| Crystal | Theory | Formation enthalpy [eV atom⁻¹] |
|---|---|---|
| vacancy-ordered double perovskite rubidium hexabromostannate | r2SCAN | -1.52 |